[r2SCAN+rVV10] Ba₂MnPd₃Sb₄ in P-4m2, tetragonal: Sb 5s orbital occupancy per atom = 1.7, normalized first moment of the occupied Sb 5s projected density of states about EF = -9.46 eV, Sb 5p orbital occupancy per atom = 3.9, normalized first moment of the occupied Sb 5p projected density of states about EF = -2.98 eV
[DFT (r2SCAN)] Au3Sn4As in Cmmm: mean Au Bader volume = 25.8 Å³, mean Sn Bader volume = 20.8 Å³, mean As Bader volume = 24.6 Å³
[r2SCAN+rVV10 shifted to the HSE06 gap] Dy₂Na₃PmTe₆ in C2/m, monoclinic: refractive index n (λ → ∞) = 2.63, ion-clamped dielectric constant = 6.91, index of refraction at 589 nm = 2.98, optical anisotropy Δn in the long-wavelength limit = 0.177, birefringence at a wavelength of 589 nm = 0.325, photon energy hν at the 1 per micron onset of direct absorption = 2.81 eV
[r2SCAN+U] AsCrO₆Sc in P4₂nm, tetragonal: magnetic moment = 0.22 Bohr magnetons per atom
[DFT (r2SCAN)] BPt₆Y₂Zn in R-3m, rhombohedral: Fermi-level density of states g(EF) in the presence of SOC = 0.36 per eV per atom, binding energy per atom relative to free atoms (SOC included) = 5.59 eV per atom
[r2SCAN+rVV10] C₁₄H₁₈Cl₂N₂O₂Pd in P2₁/c, monoclinic: electron effective mass along b = 2.1 m_e, electron mass parallel to the a-axis = 9.7 m_e
[DFT (r2SCAN)] La₃ScSn₁₂ in P4/mmm, tetragonal: nearest-neighbour Sc–Sn distance = 3.22 Å, nearest-neighbour spacing d(Sn–Sn) = 3.22 Å, nearest-neighbour La–Sn distance = 3.38 Å
[DFT (r2SCAN)] LiMo₂O₈Sb in C2/c, monoclinic: E_f = -2.02 eV per atom